α-cristobalite SiO2(101) with 4.9 single silanols per nm², surface O atom (bonded to Si, and to Ru of the adsorbate; accepting an H bond from O; 0.4 Å below the adsorbate-free surface's top heavy atom) beside the adsorbed product of the step O-H* + RuCp2 → O-Ru(C5H5)* + CpH, coverage 0.61 per nm² by r2SCAN ΔSCF on r2SCAN+rVV10 geometries (remark: its lab check passed, but had no case like this; the product may have lower forms) → O 1s binding energy (referenced to the vacuum level of the adsorbate-free surface, calibrated to one measured line) 535.81 eV, binding energy offset of the oxygen 1s photoemission peak from the substrate's own peak -2.16 eV, O 1s core-level shift excluding final-state screening, relative to the same line of the substrate -1.29 eV, relaxation contribution to the O 1s chemical shift with respect to the substrate peak -0.87 eV